Crystal, Symmetry, Case, Functional, Remark, Result, experimental value
FeSi-type RhSn, -, -, optB88-vdW, doubtful, "near-Fermi-level density of states (DOS, window half-width ≈ 0.2 eV) 0.229 states/eV per atom", -
TaSnSe₄, P2/m, -, DFT (LDA), -, "near-Fermi-level density of states (DOS, window half-width ≈ 0.2 eV) 0.437 states/eV per atom", -
Heusler MnCo₂Si, -, -, DFT (PBE), -, "near-Fermi-level density of states (DOS, window half-width ≈ 0.2 eV) 0.296 states/eV per atom; average electron speed at the Fermi level 5.251 10⁵ m/s; DOS spin polarization near E_F 99.72 %; largest atomic spin magnetic moment 3.006 μB", "ordered moment 3.6 μB (L21, for Mn)"
TaW2Ge2Si4, Cm, "(010) surface, 9.2 Å film", DFT (r2SCAN), -, "near-Fermi-level density of states (DOS, window half-width ≈ 0.2 eV) 0.603 states/eV per atom", -
Hf₂Au, -, "slab cut parallel to the (110) plane, approx. thickness 9 Å, Zn instead of the outermost Au", DFT (r2SCAN), -, "near-Fermi-level density of states (DOS, window half-width ≈ 0.2 eV) 1.152 states/eV per atom", -
FeCo₂Ni, P4/mmm, -, WC, -, "near-Fermi-level density of states (DOS, window half-width ≈ 0.2 eV) 1.142 states/eV per atom; average electron speed at the Fermi level 2.844 10⁵ m/s; DOS spin polarization near E_F -62.26 %; largest atomic spin magnetic moment 2.390 μB", -
FePt₂Ni, Pmmm, -, DFT (PBEsol), -, "near-Fermi-level density of states (DOS, window half-width ≈ 0.2 eV) 1.074 states/eV per atom; average electron speed at the Fermi level 3.153 10⁵ m/s; DOS spin polarization near E_F -30.90 %; G_H 105.2 GPa; aggregate Young's modulus Y (VRH) 275.3 GPa; largest atomic spin magnetic moment 2.940 μB", -
FeBiI(100) slab, Pmn2₁, 3.7 Å slab, DFT (PBEsol), -, "near-Fermi-level density of states (DOS, window half-width ≈ 0.2 eV) 0.980 states/eV per atom; DOS spin polarization near E_F -64.62 %; largest atomic spin magnetic moment 2.187 μB", -
PdPb2, I4/mcm, "(101) surface, 9.1 Å film", DFT (PBEsol), -, "near-Fermi-level density of states (DOS, window half-width ≈ 0.2 eV) 0.590 states/eV per atom", -
Mn₂IrPt(001) slab, C2/m, 4.3 Å slab, DFT (PBE), not the ground state, "near-Fermi-level density of states (DOS, window half-width ≈ 0.2 eV) 1.059 states/eV per atom; DOS spin polarization near E_F 37.64 %; largest atomic spin magnetic moment 3.867 μB", -
CaAu₂Cd, -, "slab cut parallel to the (110) plane, approx. thickness 7 Å, In instead of the outermost Ca", DFT (LDA), doubtful, "near-Fermi-level density of states (DOS, window half-width ≈ 0.2 eV) 0.304 states/eV per atom", -
TiPdSi2, P21/m, -, DFT (PBEsol), -, "near-Fermi-level density of states (DOS, window half-width ≈ 0.2 eV) 0.333 states/eV per atom", -